PET-OMAD-S (machine-learned potential) gives hexagonal Sc3Zr (P-6m2, hexagonal) a formation energy of -0.01 eV/atom.

PBEsol predicts that orthorhombic Mg5In (Amm2, orthorhombic) has a density of states within about 0.4 eV of the Fermi level of 0.398 states/eV per atom.

PBEsol gives a neutral C vacancy in Nb3AlC (Cmcm) (30-atom cell) a density of states within about 0.4 eV of the Fermi level of 0.533 states/eV per atom.

r²SCAN predicts that orthorhombic BaCaCdAs2 (Cmc21, orthorhombic) has a volume of 28.5 Å³/atom.

mTASK gives the (100) surface of tetragonal BaFeRhAs2 (I-4m2, tetragonal) (thickness t = 6.0 Å) a calculated band gap of 0.00 eV.

LDA gives a neutral sulfur-on-nickel antisite defect in cubic NiCo2S4 (Fd-3m, cubic) (supercell size: 28 atoms) a density of states within about 0.4 eV of the Fermi level of 0.605 states/eV per atom.

HISS gives the (110) surface of orthorhombic Ti2Ru (Cmcm, orthorhombic) (thickness t = 8.9 Å) a work function of 3.24 eV.

MS1 predicts that rhombohedral MnSe (R-3m, rhombohedral) (remark: not the ground state; doubtful: the average over energy may be far from the value at the Fermi level itself, and can even change the other way) has a density of states within about 0.4 eV of the Fermi level of 0.462 states/eV per atom.

r²SCAN+D3(BJ)-ATM gives the (100) surface of tetragonal Rh2AgGa2 (P4/mbm, tetragonal) (thickness t = 7.1 Å) a surface energy of 2.01 J/m2.

MACE-MPA-0+D3(BJ) (machine-learned potential) predicts that the (010) surface of orthorhombic ordered InP0.5As0.5 (Pmc21, orthorhombic) (thickness t = 21.9 Å) has a surface energy of 0.64 J/m2.

PET-OMat-S (machine-learned potential) gives hexagonal MnNi6Ga (P-6m2, hexagonal) a bulk modulus of 164 GPa.

PBEsol gives hexagonal MnO (P-62m, hexagonal) (remark: doubtful) a spin polarisation near the Fermi level of 62.87 %.

HSE06 gives a neutral missing palladium atom in orthorhombic Y5Rh2Pd (Fmmm, orthorhombic) (supercell size: 32 atoms) a density of states within about 0.4 eV of the Fermi level of 0.698 states/eV per atom.

PBEsol gives monoclinic ordered Ta0.375Nb0.625Co (Cm, monoclinic) a density of states within about 0.4 eV of the Fermi level of 0.762 states/eV per atom and an energy of mixing from TaCo and NbCo in the Cmcm structure of 0.339 meV/atom.

PBEsol gives the (010) surface of orthorhombic PbTe2 (Pnnm, orthorhombic) (thickness t = 11.8 Å) a surface energy of 0.20 J/m2.

PBEsol predicts that CaLa2Pt2PdSn3 (Amm2) has a density of states within about 0.2 eV of the Fermi level of 0.390 states/eV per atom, a shear modulus (Hill average) of 44.75 GPa, a Young's modulus (Hill average) of 116.2 GPa, a Poisson's ratio (Hill average) of 0.298, a longitudinal speed of sound in a polycrystal of 4.035 km/s and a transverse speed of sound in a polycrystal of 2.164 km/s.

HSEsol predicts that the (10-10) surface of Ti2TaZn6 (P6/mmm) (12.6 Å film) has a calculated band gap of 0.00 eV.

PBEsol gives the (100) surface of tetragonal SrIr2Si2 (I4/mmm, tetragonal) (thickness t = 8.2 Å) a density of states within about 0.2 eV of the Fermi level of 0.413 states/eV per atom.

HSE06 predicts that the (11-20) surface of rhombohedral CaZnSbH (R-3m, rhombohedral) (thickness t = 6.5 Å) has a calculated smallest direct gap of 1.545 eV.

PBEsol+D3 predicts that monoclinic Ga3Al2P2As3 (Cm, monoclinic) has a calculated widest gap near the Fermi level of 1.349 eV and a calculated gap between filled and empty levels of 1.349 eV.

r²SCAN gives the (10-11) surface of rhombohedral BaCa2Mg2Sn2 (R-3m, rhombohedral) (thickness t = 13.0 Å) a calculated band gap of 0.00 eV.

PBEsol predicts that the (11-20) surface of trigonal Ni2AgIn2 (P-3m1, trigonal) (thickness t = 8.6 Å) (remark: doubtful) has a density of states within about 0.2 eV of the Fermi level of 0.624 states/eV per atom.

PBEsol predicts that neutral nitrogen at an interstitial site in tetragonal Mg2YPd5 (I4/mmm, tetragonal) (supercell size: 32 atoms) has a density of states within about 0.4 eV of the Fermi level of 0.307 states/eV per atom.

HSE06 predicts that the (110) surface of HfNH (F-43m) (5.2 Å film) has an electron affinity of 2.99 eV.